- Zr3IrZnNiAl3 [P-6]: PBEsol K_0 144 GPa